wurtzite Al0.75Sc0.25N with La on 16.7% of the cation sites, (0001) film at -3% biaxial strain, one quasi-random Al28Sc12La8N48 cell, single domain by r2SCAN+rVV10 (remark: this method missed its lab check) -> clamped-film piezoelectric coefficient d33,f along the film normal 4.39 pm/V
polar orthorhombic (Pca21) HfO2 with Ba on 3.12% of the cation sites and compensating vacancies on 1.56% of the O sites, (111) film at 0% biaxial strain, one quasi-random Hf31BaO63 cell, single domain, axis 1 the long one and 3 along the polarization as counted from fluorite by r2SCAN+rVV10 (remark: not checked against measurements) -> clamped-film piezoelectric coefficient d33,f along the film normal -2.27 pm/V
(Mg, Zr)-codoped w-AlN with Mg on 8.33% and Zr on 8.33% of cation sites, (0001) film at -3% biaxial strain, one quasi-random Al40Mg4Zr4N48 cell, single domain by PBEsol (remark: the same calculation in r2SCAN+rVV10 missed its lab check) -> clamped-film piezoelectric coefficient d33,f along the film normal 3.81 pm/V
polar orthorhombic (Pca21) Hf0.5Zr0.5O2 with Ge on 6.25% of the cation sites, (001) film at -3% biaxial strain, one quasi-random Hf15Zr15Ge2O64 cell, single domain, axis 1 the long one and 3 along the polarization as counted from fluorite by PBEsol (remark: not checked against measurements; functionals disagree widely) -> clamped-film piezoelectric coefficient d33,f along the film normal -1.27 pm/V
polar orthorhombic (Pca21) HfO2 with Ce on 6.25% of the cation sites, (001) film at +1% biaxial strain, one quasi-random Hf30Ce2O64 cell, single domain, axis 1 the long one and 3 along the polarization as counted from fluorite by r2SCAN+rVV10 (remark: not checked against measurements) -> clamped-film piezoelectric coefficient d33,f along the film normal -4.75 pm/V
polar orthorhombic (Pca21) HfO2 with Al on 6.25% of the cation sites and compensating vacancies on 1.56% of the O sites, (111) film at -1% biaxial strain, one quasi-random Hf30Al2O63 cell, single domain, axis 1 the long one and 3 along the polarization as counted from fluorite by PBEsol (remark: not checked against measurements) -> clamped-film piezoelectric coefficient d33,f along the film normal -4.90 pm/V
(Mg, Si)-codoped w-AlN with Mg on 8.33% and Si on 8.33% of cation sites, (0001) film at +2% biaxial strain, one quasi-random Al40Mg4Si4N48 cell, single domain by r²SCAN (remark: the same calculation in r2SCAN+rVV10 missed its lab check) -> clamped-film piezoelectric coefficient d33,f along the film normal 6.03 pm/V
polar orthorhombic (Pca21) ZrO2 with Sb on 12.5% of the cation sites and compensating vacancies on 3.12% of the O sites, stress-free, one quasi-random Zr28Sb4O62 cell, single domain, axis 1 the long one and 3 along the polarization as counted from fluorite by HSE06 (remark: not checked against measurements; functionals disagree widely) -> d33,f piezo coefficient of a clamped thin film (c-axis direction) -13.26 pm/V
wurtzite GaN with La on 8.33% of the cation sites, (0001) film at -1% biaxial strain, one quasi-random Ga44La4N48 cell, single domain by r²SCAN (remark: the same calculation in r2SCAN+rVV10 missed its lab check) -> clamped-film piezoelectric coefficient d33,f along the film normal 2.11 pm/V
Sc-doped wurtzite AlN with Sc on 8.33% of cation sites, (0001) film at -2% biaxial strain, one quasi-random Al44Sc4N48 cell, single domain by PBEsol (remark: not checked against measurements) -> clamped-film piezoelectric coefficient d33,f along the film normal 3.79 pm/V
polar orthorhombic (Pca21) ZrO2 with Mg on 3.12% of the cation sites and compensating vacancies on 1.56% of the O sites, (111) film at 0% biaxial strain, one quasi-random Zr31MgO63 cell, single domain, axis 1 the long one and 3 along the polarization as counted from fluorite by r2SCAN+rVV10 (remark: not checked against measurements) -> clamped-film piezoelectric coefficient d33,f along the film normal -2.02 pm/V
polar orthorhombic (Pca21) HfO2 with Be on 3.12% of the cation sites and compensating vacancies on 1.56% of the O sites, (001) film at 0% biaxial strain, one quasi-random Hf31BeO63 cell, single domain, axis 1 the long one and 3 along the polarization as counted from fluorite by PBEsol (remark: not checked against measurements) -> clamped-film piezoelectric coefficient d33,f along the film normal -4.62 pm/V
Gd-doped wurtzite GaN with Gd on 16.7% of cation sites, (0001) film at -2% biaxial strain, one quasi-random Ga40Gd8N48 cell, single domain by PBEsol (remark: the same calculation in r2SCAN+rVV10 missed its lab check) -> clamped-film piezoelectric coefficient d33,f along the film normal 2.42 pm/V
wurtzite-type AlN, (0001) film at 0% biaxial strain, single domain by r2SCAN+rVV10 (remark: not checked against measurements) -> clamped-film piezoelectric coefficient d33,f along the film normal 3.93 pm/V
Sc-doped wurtzite AlN with Sc on 33.3% of cation sites, (0001) film at -1% biaxial strain, one quasi-random Al32Sc16N48 cell, single domain by r2SCAN+rVV10 (remark: not checked against measurements) -> clamped-film piezoelectric coefficient d33,f along the film normal 9.13 pm/V
Sc-doped wurtzite GaN with Sc on 16.7% of cation sites, (0001) film at +3% biaxial strain, one quasi-random Ga40Sc8N48 cell, single domain by r²SCAN (remark: the same calculation in r2SCAN+rVV10 missed its lab check) -> clamped-film piezoelectric coefficient d33,f along the film normal 7.31 pm/V
Ga,F-codoped polar orthorhombic ZrO2 (Pca2₁) with Ga on 12.5% of cation sites and F on 6.25% of anion sites, stress-free, one quasi-random Zr28Ga4O60F4 cell, single domain, axis 1 the long one and 3 along the polarization as counted from fluorite by r²SCAN (remark: not checked against measurements; functionals disagree widely) -> d33,f piezo coefficient of a clamped thin film (c-axis direction) -3.64 pm/V
polar orthorhombic (Pca21) HfO2 with Sc on 6.25% of the cation sites and compensating vacancies on 1.56% of the O sites, (111) film at -3% biaxial strain, one quasi-random Hf30Sc2O63 cell, single domain, axis 1 the long one and 3 along the polarization as counted from fluorite by r2SCAN+rVV10 (remark: not checked against measurements) -> clamped-film piezoelectric coefficient d33,f along the film normal -2.91 pm/V
polar orthorhombic (Pca21) ZrO2 with Sr on 3.12% of the cation sites and compensating vacancies on 1.56% of the O sites, (111) film at +1% biaxial strain, one quasi-random Zr31SrO63 cell, single domain, axis 1 the long one and 3 along the polarization as counted from fluorite by r2SCAN+rVV10 (remark: not checked against measurements) -> clamped-film piezoelectric coefficient d33,f along the film normal -2.07 pm/V
wurtzite AlN with Mg on 16.7% of the cation sites and Ta on 8.33% of the cation sites, (0001) film at +1% biaxial strain, one quasi-random Al36Mg8Ta4N48 cell, single domain by r2SCAN+rVV10 (remark: this method missed its lab check) -> clamped-film piezoelectric coefficient d33,f along the film normal 8.14 pm/V
polar orthorhombic (Pca21) ZrO2 with Sr on 6.25% of the cation sites and compensating vacancies on 3.12% of the O sites, (001) film at 0% biaxial strain, one quasi-random Zr30Sr2O62 cell, single domain, axis 1 the long one and 3 along the polarization as counted from fluorite by r²SCAN (remark: not checked against measurements) -> clamped-film piezoelectric coefficient d33,f along the film normal -4.10 pm/V
(Zn, Si)-codoped w-AlN with Zn on 8.33% and Si on 8.33% of cation sites, (0001) film at +3% biaxial strain, one quasi-random Al40Zn4Si4N48 cell, single domain by r2SCAN+rVV10 (remark: this method missed its lab check) -> clamped-film piezoelectric coefficient d33,f along the film normal 6.88 pm/V
polar orthorhombic (Pca21) HfO2 with Sc on 12.5% of the cation sites and compensating vacancies on 3.12% of the O sites, (111) film at 0% biaxial strain, one quasi-random Hf28Sc4O62 cell, single domain, axis 1 the long one and 3 along the polarization as counted from fluorite by PBEsol (remark: not checked against measurements) -> clamped-film piezoelectric coefficient d33,f along the film normal -1.75 pm/V
La-doped wurtzite Al0.67Sc0.33N with La on 8.33% of cation sites, (0001) film at +3% biaxial strain, one quasi-random Al28Sc16La4N48 cell, single domain by r2SCAN+rVV10 (remark: this method missed its lab check) -> clamped-film piezoelectric coefficient d33,f along the film normal 20.18 pm/V